With r²SCAN+rVV10, we obtain for monoclinic CaGeP2S6 [Pc] a calculated bandgap of 2.54 eV.
With HSE06+D3, we obtain for monoclinic ZrSe2S [P21/m] a calculated bandgap of 1.01 eV.
When CuIn5Se8 (phase not stated) is measured, the band gap is 1.15 eV. With HSE, we obtain for CuIn5Se8 [F-43m] a calculated bandgap of 0.25 eV.
With HSE, we obtain for CaHgB4O8 [P-1] a calculated bandgap of 5.24 eV.
Calculations on rhombohedral SmAgS2 [R-3m] with DD-RSH-CAM (remark: 4f levels left out) yield a calculated bandgap of 3.09 eV.
With HSE, we obtain for Pb2ThGe2O8 [R-3m] a calculated bandgap of 4.43 eV.
Calculations on Na6MgCH4I8 [F-43m] with DD-r²SCANH with spin-orbit coupling yield a calculated bandgap of 5.75 eV.
Calculations on rhombohedral KScO2 [R-3m] with GW (G0W0 from r²SCAN) yield a calculated bandgap of 6.29 eV.